| Crystal | Case | Functional | Remark | Harm. freq. [cm^-1] |
|---|---|---|---|---|
| gallium nitride (GaN) | (N_i + Fe_Ga) complex, charge 0, Cs symmetry, local vibrational mode: the 3rd highest of 4, in a phonon gap | PBEsol at r²SCAN's lattice | its lab check passed, but had no case like this | 471 |
| 4H-silicon carbide | (V_Si + C_Si) complex, 4H polytype, charge -2, Cs symmetry, local vibrational mode: the 3rd highest of 4 found about its light atoms, mainly a stretch of C-C, in a phonon gap | RPBE at r²SCAN's lattice | its lab check passed, but had no case like this; the ground state's spin is unsure; further local modes may be missing | 690 |